{"compound": "monoclinic Ba2BiCmO6", "space_group": "P21/c", "method": "r2SCAN", "electron effective mass perpendicular to the ab plane [mₑ]": 0.36, "conduction-band effective mass along b [mₑ]": 0.40, "effective electron mass in the a direction [mₑ]": 0.42}
{"compound": "tetragonal H14N6Na2Ni", "space_group": "I4/m", "method": "r²SCAN+rVV10", "electron effective mass in the ab plane [mₑ]": 0.53, "electron effective mass along the c axis [mₑ]": 0.58}
{"compound": "orthorhombic KNaP3", "space_group": "Fmmm", "method": "r2SCAN", "electron effective mass along the c axis [mₑ]": 0.20, "effective electron mass in the a direction [mₑ]": 0.33, "conduction-band effective mass along b [mₑ]": 2.5}
{"compound": "trigonal Li2O4SrTi", "space_group": "P3121", "method": "r2SCAN", "electron effective mass in the ab plane [mₑ]": 0.99, "electron effective mass along the c axis [mₑ]": 0.85}
{"compound": "monoclinic C10H14O3", "space_group": "P21", "method": "r²SCAN+rVV10", "conduction-band effective mass along b [mₑ]": 7.3, "electron effective mass along the c axis [mₑ]": 9.3}
{"compound": "rhombohedral Bi2CaSe4", "space_group": "R-3m", "method": "r²SCAN+rVV10", "electron effective mass in the ab plane [mₑ]": 0.17, "electron effective mass along the c axis [mₑ]": 1.2}
{"compound": "CuSeO3", "space_group": "P21/c", "method": "r²SCAN+rVV10", "conduction-band effective mass along b [mₑ]": 14, "conduction-band effective mass at 17° from the c axis [mₑ]": 18, "me* (17° from a*) [mₑ]": 50}
{"compound": "ScPaTi2O8", "space_group": "I-4", "method": "r2SCAN", "electron effective mass in the ab plane [mₑ]": 7.2}
{"compound": "rhombohedral BaC4Ni3O12", "space_group": "R32", "method": "r²SCAN+U", "electron effective mass in the ab plane [mₑ]": 3.8, "electron effective mass along the c axis [mₑ]": 41}
{"compound": "NbI5", "space_group": "P-1", "method": "r²SCAN+rVV10", "me* at 18° from [111] [mₑ]": 1.6, "me* at 16° from [1−1−1] [mₑ]": 3.7, "me* at 14° from [110] [mₑ]": 5.2}
{"compound": "orthorhombic CsPr(SO4)2 (caesium praseodymium sulfate)", "space_group": "Pnna", "method": "r2SCAN", "effective electron mass in the a direction [mₑ]": 1.7, "electron effective mass along the c axis [mₑ]": 25}
{"compound": "triclinic As2F14H2Zn", "space_group": "P-1", "method": "r²SCAN+rVV10", "me* at 18° from [1−10] [mₑ]": 0.74, "electron effective mass at 20° from the a axis [mₑ]": 0.81, "conduction-band effective mass at 22° from the normal to the (001) plane [mₑ]": 0.94}